1. layered perovskite Sr<sub>2</sub>TiO<sub>4</sub> (Ruddlesden-Popper type) with Ba occupying 4 of the Sr sites in every 4 formula units, lowest arrangement found, stress-free, space group P4/nmm, the ideal Ruddlesden-Popper cell's axes a ≤ b: r²SCAN+rVV10 (remark: this method missed its lab check) soft-mode wavenumber along a 89 cm^-1, soft-mode frequency along the b axis 89 cm^-1, soft-mode frequency along the c axis 209 cm^-1, fraction of the a-axis ionic permittivity due to the soft mode 0.41, soft-mode dielectric strength normalised to the sum over all polar phonons (E ∥ b) 0.41, relative weight of the soft mode in the phonon part of the permittivity (E ∥ c) 0.37
2. TiO<sub>2</sub>:Al,F (rutile, 1 Al_Ti + 1 F_O in 8 f.u.), lowest arrangement found, (101) film clamped to the lattice of MoO2, space group P1, the ideal rutile cell's axes: PBEsol (remark: the same calculation in r2SCAN+rVV10 missed its lab check; functionals disagree on how polar it is; for one orientation of the dopants; the cell is polar, so this may be a frozen ferroelectric's response; r2SCAN+rVV10 missed a lab check of how strain shifts anatase's soft mode; undoped rutile TiO2 comes out much too soft) soft-mode wavenumber along a 56 cm^-1, soft-mode frequency along the b axis 56 cm^-1, soft-mode frequency along the c axis 56 cm^-1, fraction of the a-axis ionic permittivity due to the soft mode 0.35, soft-mode dielectric strength normalised to the sum over all polar phonons (E ∥ b) 0.45, relative weight of the soft mode in the phonon part of the permittivity (E ∥ c) 0.23
3. Ti-site co-substituted CaTiO<sub>3</sub> perovskite (1 Al + 1 Nb, 8-f.u. cell), lowest arrangement found, stress-free, space group P-1, pseudocubic axes a ≤ b ≤ c: r²SCAN+rVV10 (remark: this method missed its lab check) soft-mode wavenumber along a 71 cm^-1, soft-mode frequency along the b axis 71 cm^-1, soft-mode frequency along the c axis 71 cm^-1, fraction of the a-axis ionic permittivity due to the soft mode 0.35, soft-mode dielectric strength normalised to the sum over all polar phonons (E ∥ b) 0.27, relative weight of the soft mode in the phonon part of the permittivity (E ∥ c) 0.52
4. Ti-site co-substituted SrTiO<sub>3</sub> perovskite (1 In + 1 Ta, 4-f.u. cell), lowest arrangement found, stress-free, space group P1, pseudocubic axes a ≤ b ≤ c: LDA (remark: the same calculation in r2SCAN+rVV10 missed its lab check; the cell is polar, so this may be a frozen ferroelectric's response; omits the quantum motion that keeps real SrTiO3 non-polar) soft-mode wavenumber along a 91 cm^-1, soft-mode frequency along the b axis 41 cm^-1, soft-mode frequency along the c axis 75 cm^-1, fraction of the a-axis ionic permittivity due to the soft mode 0.19, soft-mode dielectric strength normalised to the sum over all polar phonons (E ∥ b) 0.22, relative weight of the soft mode in the phonon part of the permittivity (E ∥ c) 0.16
5. anatase polymorph of TiO<sub>2</sub> with 1 Sc and 1 V incorporated substitutionally at Ti sites for every 16 formula units, lowest arrangement found, stress-free, space group P1, the ideal anatase cell's axes a ≤ b: PBEsol (remark: the same calculation in r2SCAN+rVV10 missed its lab check; the cell is polar, so this may be a frozen ferroelectric's response) soft-mode wavenumber along a 244 cm^-1, soft-mode frequency along the b axis 233 cm^-1, soft-mode frequency along the c axis 312 cm^-1, fraction of the a-axis ionic permittivity due to the soft mode 0.12, soft-mode dielectric strength normalised to the sum over all polar phonons (E ∥ b) 0.13, relative weight of the soft mode in the phonon part of the permittivity (E ∥ c) 0.13
6. Be-doped rock-salt MgO (5 Be replacing Mg in 16 formula units), one quasi-random cell, stress-free, space group P1, pseudocubic axes a ≤ b ≤ c: PBEsol (remark: the same calculation in r2SCAN+rVV10 missed its lab check) soft-mode wavenumber along a 126 cm^-1, soft-mode frequency along the b axis 187 cm^-1, soft-mode frequency along the c axis 220 cm^-1, fraction of the a-axis ionic permittivity due to the soft mode 0.37, soft-mode dielectric strength normalised to the sum over all polar phonons (E ∥ b) 0.13, relative weight of the soft mode in the phonon part of the permittivity (E ∥ c) 0.11
7. (Dy, H) co-doped rutile TiO<sub>2</sub> (1 Ti-site Dy and 1 interstitial H in 8 f.u.), lowest arrangement found, stress-free, space group P1, the ideal rutile cell's axes a ≤ b: PBEsol (remark: the same calculation in r2SCAN+rVV10 missed its lab check; the cell is polar, so this may be a frozen ferroelectric's response; undoped rutile TiO2 comes out much too soft) soft-mode wavenumber along a 178 cm^-1, soft-mode frequency along the b axis 178 cm^-1, soft-mode frequency along the c axis 103 cm^-1, fraction of the a-axis ionic permittivity due to the soft mode 0.55, soft-mode dielectric strength normalised to the sum over all polar phonons (E ∥ b) 0.48, relative weight of the soft mode in the phonon part of the permittivity (E ∥ c) 0.22
8. Ruddlesden-Popper phase Sr<sub>3</sub>Ti<sub>2</sub>O<sub>7</sub>, (001) film at -2% biaxial strain, space group Ccce, the ideal Ruddlesden-Popper cell's axes a ≤ b: PBEsol (remark: the same calculation in r2SCAN+rVV10 missed its lab check; r2SCAN+rVV10 missed a lab check of how strain shifts anatase's soft mode) soft-mode wavenumber along a 120 cm^-1, soft-mode frequency along the b axis 120 cm^-1, soft-mode frequency along the c axis 199 cm^-1, fraction of the a-axis ionic permittivity due to the soft mode 0.12, soft-mode dielectric strength normalised to the sum over all polar phonons (E ∥ b) 0.12, relative weight of the soft mode in the phonon part of the permittivity (E ∥ c) 0.39
9. perovskite modification of SrTiO<sub>3</sub>, stress-free, space group Cc, pseudocubic axes a ≤ b ≤ c: r²SCAN+rVV10 (remark: this method missed its lab check; functionals disagree on whether it's polar; the soft mode is very sensitive to the pseudopotentials; the cell is polar, so this may be a frozen ferroelectric's response; its symmetry isn't settled; omits the quantum motion that keeps real SrTiO3 non-polar) soft-mode wavenumber along a 70 cm^-1, soft-mode frequency along the b axis 18 cm^-1, soft-mode frequency along the c axis 18 cm^-1, fraction of the a-axis ionic permittivity due to the soft mode 0.73, soft-mode dielectric strength normalised to the sum over all polar phonons (E ∥ b) 0.42, relative weight of the soft mode in the phonon part of the permittivity (E ∥ c) 0.42
10. anatase TiO2, (112) film at -3% biaxial strain, space group C2/c, the ideal anatase cell's axes a ≤ b: r²SCAN+rVV10 (remark: this method missed its lab check; r2SCAN+rVV10 missed a lab check of how strain shifts anatase's soft mode) soft-mode wavenumber along a 240 cm^-1, soft-mode frequency along the b axis 240 cm^-1, soft-mode frequency along the c axis 357 cm^-1, fraction of the a-axis ionic permittivity due to the soft mode 0.47, soft-mode dielectric strength normalised to the sum over all polar phonons (E ∥ b) 0.47, relative weight of the soft mode in the phonon part of the permittivity (E ∥ c) 0.93
11. perovskite CaTiO<sub>3</sub> with 6 Ca replaced by Y and 6 Ti by Al in a supercell of 8 formula units, one quasi-random cell, stress-free, space group Pm, pseudocubic axes a ≤ b ≤ c: r²SCAN+rVV10 (remark: this method missed its lab check; the perovskite cell's tilts and polarity may come from its cation order) soft-mode wavenumber along a 209 cm^-1, soft-mode frequency along the b axis 227 cm^-1, soft-mode frequency along the c axis 242 cm^-1, fraction of the a-axis ionic permittivity due to the soft mode 0.32, soft-mode dielectric strength normalised to the sum over all polar phonons (E ∥ b) 0.14, relative weight of the soft mode in the phonon part of the permittivity (E ∥ c) 0.16
12. rutile TiO2 with 1 Ca for Ti and 2 Ta for Ti in 16 formula units, lowest arrangement found, stress-free, space group P1, the ideal rutile cell's axes a ≤ b: LDA (remark: the same calculation in r2SCAN+rVV10 missed its lab check; the rutile cell can't hold a distortion that may lower it; functionals disagree on how polar it is; the cell is polar, so this may be a frozen ferroelectric's response; undoped rutile TiO2 comes out much too soft) soft-mode wavenumber along a 39 cm^-1, soft-mode frequency along the b axis 39 cm^-1, soft-mode frequency along the c axis 70 cm^-1, fraction of the a-axis ionic permittivity due to the soft mode 0.46, soft-mode dielectric strength normalised to the sum over all polar phonons (E ∥ b) 0.42, relative weight of the soft mode in the phonon part of the permittivity (E ∥ c) 0.13
13. Lu/F co-substituted anatase TiO<sub>2</sub> with 1 Lu on the Ti sublattice and 1 F on the O sublattice per 8 f.u., lowest arrangement found, stress-free, space group Cmm2, the ideal anatase cell's axes a ≤ b: r²SCAN+rVV10 (remark: this method missed its lab check; the cell is polar, so this may be a frozen ferroelectric's response) soft-mode wavenumber along a 253 cm^-1, soft-mode frequency along the b axis 51 cm^-1, soft-mode frequency along the c axis 353 cm^-1, fraction of the a-axis ionic permittivity due to the soft mode 0.28, soft-mode dielectric strength normalised to the sum over all polar phonons (E ∥ b) 0.25, relative weight of the soft mode in the phonon part of the permittivity (E ∥ c) 0.54
14. rutile TiO<sub>2</sub> with 2 Nd_Ti and 1 V_O per 16-f.u. cell, lowest arrangement found, stress-free, space group P1, the ideal rutile cell's axes a ≤ b: r²SCAN+rVV10 (remark: this method missed its lab check; the rutile cell is partly reconstructed; the rutile cell can't hold a distortion that may lower it; the cell is polar, so this may be a frozen ferroelectric's response; undoped rutile TiO2 comes out much too soft) soft-mode wavenumber along a 204 cm^-1, soft-mode frequency along the b axis 54 cm^-1, soft-mode frequency along the c axis 57 cm^-1, fraction of the a-axis ionic permittivity due to the soft mode 0.19, soft-mode dielectric strength normalised to the sum over all polar phonons (E ∥ b) 0.13, relative weight of the soft mode in the phonon part of the permittivity (E ∥ c) 0.15
15. rutile TiO2, (110) film clamped to the lattice of IrO2, space group Cmm2, the ideal rutile cell's axes a ≤ b: LDA (remark: the same calculation in r2SCAN+rVV10 missed its lab check; the cell is polar, so this may be a frozen ferroelectric's response; r2SCAN+rVV10 missed a lab check of how strain shifts anatase's soft mode; undoped rutile TiO2 comes out much too soft) soft-mode wavenumber along a 168 cm^-1, soft-mode frequency along the b axis 168 cm^-1, soft-mode frequency along the c axis 254 cm^-1, fraction of the a-axis ionic permittivity due to the soft mode 0.45, soft-mode dielectric strength normalised to the sum over all polar phonons (E ∥ b) 0.45, relative weight of the soft mode in the phonon part of the permittivity (E ∥ c) 0.93
16. anatase-type TiO<sub>2</sub> containing 1 oxygen vacancy and 2 Ti-site Al for every 8 formula units, one quasi-random cell, stress-free, space group P-1, the ideal anatase cell's axes a ≤ b: LDA (remark: the same calculation in r2SCAN+rVV10 missed its lab check; the anatase cell is partly reconstructed; its symmetry isn't settled) soft-mode wavenumber along a 371 cm^-1, soft-mode frequency along the b axis 127 cm^-1, soft-mode frequency along the c axis 92 cm^-1, fraction of the a-axis ionic permittivity due to the soft mode 0.12, soft-mode dielectric strength normalised to the sum over all polar phonons (E ∥ b) 0.12, relative weight of the soft mode in the phonon part of the permittivity (E ∥ c) 0.12
17. rutile TiO<sub>2</sub> with 2 Al_Ti and 1 V_O per 16-f.u. cell, lowest arrangement found, (100) film at 0% biaxial strain, space group Fmm2, the ideal rutile cell's axes: r²SCAN+rVV10 (remark: this method missed its lab check; functionals give different space groups; the cell is polar, so this may be a frozen ferroelectric's response; r2SCAN+rVV10 missed a lab check of how strain shifts anatase's soft mode; undoped rutile TiO2 comes out much too soft) soft-mode wavenumber along a 80 cm^-1, soft-mode frequency along the b axis 80 cm^-1, soft-mode frequency along the c axis 34 cm^-1, fraction of the a-axis ionic permittivity due to the soft mode 0.47, soft-mode dielectric strength normalised to the sum over all polar phonons (E ∥ b) 0.47, relative weight of the soft mode in the phonon part of the permittivity (E ∥ c) 0.84
18. TiO<sub>2</sub> (rutile), (001) film clamped to the lattice of WO2, space group I-4, the ideal rutile cell's axes a ≤ b: r²SCAN+rVV10 (remark: this method missed its lab check; r2SCAN+rVV10 missed a lab check of how strain shifts anatase's soft mode; undoped rutile TiO2 comes out much too soft) soft-mode wavenumber along a 143 cm^-1, soft-mode frequency along the b axis 143 cm^-1, soft-mode frequency along the c axis 211 cm^-1, fraction of the a-axis ionic permittivity due to the soft mode 0.45, soft-mode dielectric strength normalised to the sum over all polar phonons (E ∥ b) 0.45, relative weight of the soft mode in the phonon part of the permittivity (E ∥ c) 0.42
19. perovskite-type SrTiO<sub>3</sub>/CaHfO<sub>3</sub> superlattice with (111) interfaces, 3 and 1 cation planes in turn, stress-free, space group R3, pseudocubic axes a ≤ b ≤ c: r²SCAN+rVV10 (remark: this method missed its lab check; the cell is polar, so this may be a frozen ferroelectric's response; omits the quantum motion that keeps real SrTiO3 non-polar) soft-mode wavenumber along a 167 cm^-1, soft-mode frequency along the b axis 166 cm^-1, soft-mode frequency along the c axis 166 cm^-1, fraction of the a-axis ionic permittivity due to the soft mode 0.35, soft-mode dielectric strength normalised to the sum over all polar phonons (E ∥ b) 0.16, relative weight of the soft mode in the phonon part of the permittivity (E ∥ c) 0.40
20. TiO<sub>2</sub>:Al,F (rutile, 1 Al_Ti + 1 F_O in 8 f.u.), lowest arrangement found, (001) film at -2% biaxial strain, space group Cm, the ideal rutile cell's axes a ≤ b: PBEsol (remark: the same calculation in r2SCAN+rVV10 missed its lab check; r2SCAN+rVV10 missed a lab check of how strain shifts anatase's soft mode; undoped rutile TiO2 comes out much too soft) soft-mode wavenumber along a 64 cm^-1, soft-mode frequency along the b axis 64 cm^-1, soft-mode frequency along the c axis 110 cm^-1, fraction of the a-axis ionic permittivity due to the soft mode 0.15, soft-mode dielectric strength normalised to the sum over all polar phonons (E ∥ b) 0.15, relative weight of the soft mode in the phonon part of the permittivity (E ∥ c) 0.63
21. anatase polymorph of TiO<sub>2</sub> with 1 Er and 1 Ta incorporated substitutionally at Ti sites for every 8 formula units, lowest arrangement found, stress-free, space group P1, the ideal anatase cell's axes a ≤ b: r²SCAN+rVV10 (remark: this method missed its lab check; the cell is polar, so this may be a frozen ferroelectric's response) soft-mode wavenumber along a 136 cm^-1, soft-mode frequency along the b axis 95 cm^-1, soft-mode frequency along the c axis 272 cm^-1, fraction of the a-axis ionic permittivity due to the soft mode 0.18, soft-mode dielectric strength normalised to the sum over all polar phonons (E ∥ b) 0.14, relative weight of the soft mode in the phonon part of the permittivity (E ∥ c) 0.20
22. Mg/F co-substituted anatase TiO<sub>2</sub> with 1 Mg on the Ti sublattice and 2 F on the O sublattice per 16 f.u., lowest arrangement found, stress-free, space group C2, the ideal anatase cell's axes a ≤ b: r²SCAN+rVV10 (remark: this method missed its lab check) soft-mode wavenumber along a 259 cm^-1, soft-mode frequency along the b axis 259 cm^-1, soft-mode frequency along the c axis 332 cm^-1, fraction of the a-axis ionic permittivity due to the soft mode 0.19, soft-mode dielectric strength normalised to the sum over all polar phonons (E ∥ b) 0.19, relative weight of the soft mode in the phonon part of the permittivity (E ∥ c) 0.61
23. periodic (110) heterostructure of rutile-structured TiO<sub>2</sub> and HfO<sub>2</sub>, 1 and 1 cation planes in turn, stress-free, space group Pm, the ideal rutile cell's axes a ≤ b: PBEsol (remark: the same calculation in r2SCAN+rVV10 missed its lab check; the cell is polar, so this may be a frozen ferroelectric's response; undoped rutile TiO2 comes out much too soft) soft-mode wavenumber along a 181 cm^-1, soft-mode frequency along the b axis 181 cm^-1, soft-mode frequency along the c axis 61 cm^-1, fraction of the a-axis ionic permittivity due to the soft mode 0.49, soft-mode dielectric strength normalised to the sum over all polar phonons (E ∥ b) 0.49, relative weight of the soft mode in the phonon part of the permittivity (E ∥ c) 0.54
24. perovskite TbScO3, stress-free, space group Pnma, pseudocubic axes a ≤ b ≤ c: PBEsol (remark: the same calculation in r2SCAN+rVV10 missed its lab check) soft-mode wavenumber along a 168 cm^-1, soft-mode frequency along the b axis 168 cm^-1, soft-mode frequency along the c axis 121 cm^-1, fraction of the a-axis ionic permittivity due to the soft mode 0.27, soft-mode dielectric strength normalised to the sum over all polar phonons (E ∥ b) 0.27, relative weight of the soft mode in the phonon part of the permittivity (E ∥ c) 0.63